Simulation summary

According to DFT (PBE), L12 GaPt3 [Pm-3m] (remark: doubtful) has an average Fermi velocity of 3.394 10⁵ m/s.
At the HSEsol level, Mg2PbSSe2 [P-3m1] (lattice fixed to that of PbCd2SSe2) shows a calculated Eg of 1.77 eV.
At the DFT (PBE) level, Ba2O6SnTi [P4/mmm] ([110] axis strained uniaxially by +1.5%) shows an average electron effective mass of 0.70 m_0.
According to DFT (PBEsol), H2CdSnO4 [Pm] (on the lattice of H2CdGeO4) has an average electron effective mass of 0.28 m_0.
At the PET-MAD-S 1.6+D3(BJ) (machine-learned potential) level, ordered GaTe0.25Se0.5S0.25 [P3m1] shows an elastic stiffness coefficient c44 of 11.27 GPa.
According to non-SCC DFTB (tight binding), C2Si [P3m1] (remark: without LO-TO splitting) has a highest optical phonon frequency at Γ of 1138 cm-1.
At the DFT (PBE) level, FePb2TaO6 [Pmm2] shows a formation enthalpy of -1.77 eV per atom.
At the CHGNet 0.3.0 (machine-learned potential) level, MoSi8Ti3 [C222] ((001) in-plane biaxial strain of -1%) shows an average volume per atom of 13.9 A^3/atom.
According to rev-vdW-DF2, MoTaTe4 [P-3m1] has a formation enthalpy of -0.27 eV per atom.
According to DFT (PBEsol), C3GeSnZr3 [P3m1] (under 6 GPa) has a DOS near EF (about ±0.2 eV) of 0.145 states/eV per atom.
According to DFT (PBEsol), GaAl5Sb6 [Pm] has an average distance from the Sb site to its 4 nearest neighbors of 2.667 Å.
At the optB88-vdW level, GeZrN2 [R-3m] (remark: doubtful: the gap is so narrow that the bands may be inverted) shows a mh* (harmonic average over directions) of 0.269 m_0.
At the DFT (PBEsol) level, ordered Hf0.25Zr0.5Ti0.25O2 [P-42m] (under 10 GPa) shows an average volume per atom of 10.3 A^3/atom.
According to DFT (PBE), CN2Ru6 [P312] (remark: doubtful: it includes the strain energy of another functional's geometry) has a formation enthalpy of 0.40 eV per atom.
At the PET-OMat-S (machine-learned potential) level, CuMnSe2 [P3m1] shows an average volume per atom of 22.4 A^3/atom.
According to HSE06+D3(BJ), BrCl2Na3 [P-6m2] ((0001) in-plane biaxial strain of -3%) has a calculated Eg of 5.15 eV.
At the DFT (PBE) level, Ge3Si3N8 [Pm] (+2% biaxial strain in the (100) plane) shows a half-trace of the in-plane stress tensor (compression negative) of 6.994 GPa.
According to SevenNet-0 (machine-learned potential), lead silicofluoride [R-3] ((10-10) in-plane biaxial strain of +1%) has a total energy per atom referenced to zero strain of 0.330 meV atom⁻¹ and a half-trace of the in-plane stress tensor (compression negative) of 0.341 GPa.
According to DFT (PBEsol), Cu3Au-type Ni3Pt has a magnetic moment per atom of 0.60 μ_B/atom. Measurements on it find a saturation moment per atom of 0.415 μB (Cu3Au type, 0 K, ordered state).
According to PBEsol+U, CuNaO [I4/mmm] ((100) biaxial strain, ε∥ = -4.5%, ε⊥ = 0) (remark: doubtful) has a mh* (harmonic average over directions) of 4.059 m_0.
According to DFT (PBEsol), N2P2Si3 [P2_1/m] has a formation enthalpy of -0.42 eV per atom.
At the GLLB-SC level, Zn4S3Te [Cm] (at 2 GPa) shows an average electron effective mass of 0.19 m_0.
According to SevenNet-l3i5 (machine-learned potential), Ge4PbSn5 [R3m] has an elastic stiffness coefficient c44 of 7.85 GPa.
According to GLLB-SC, Zn2SO [Cm] (+4.5% shear strain between [001] and [100]) has an average electron effective mass of 0.21 m_0.
According to HSE06@PBE, rock-salt MgSe [Fm-3m] (+2.4% biaxial strain in the (111) plane, other dimensions held) has a calculated Eg of 2.47 eV. When unstrained MgSe (zinc blende, F-43m) is measured, the band gap is 4.05 eV (300 K).
According to WC, tellurium [C2/m] (under 4 GPa) has a DOS near EF (about ±0.4 eV) of 0.528 states/eV per atom.
At the PBE0@PBE level, Ca2Cl2O2Zn [I4/mmm] (under 15 GPa) shows a calculated minimum direct band gap of 6.268 eV.
According to rev-vdW-DF2, B4N3P [P-6m2] has a formation enthalpy of -0.30 eV per atom.
At the DFT (PBEsol) level, ordered CeTe0.5S0.5 [P4/mmm] ((100) in-plane biaxial strain of +0.5%) shows an average Fermi velocity of 0.988 10⁵ m/s, a largest on-site spin moment of 0.696 μB, a total energy per atom referenced to zero strain of 0.586 meV atom⁻¹ and a half-trace of the in-plane stress tensor (compression negative) of 0.645 GPa.
At the DFT (PBEsol) level, Co3NV [Pm-3m] ((001) in-plane biaxial strain of +1.5%) shows a magnetic moment per atom of 0.95 μ_B/atom.
According to WC, α-quartz silicon(IV) oxide (remark: doubtful: it includes the strain energy of another functional's geometry) has a relative total energy (P1 phase taken as zero) of -29.12 meV atom⁻¹.
According to r2SCAN meta-GGA, InNa3 [I4/mmm] (under 4 GPa) has a DOS near EF (about ±0.2 eV) of 0.451 states/eV per atom and an average Fermi velocity of 6.456 10⁵ m/s.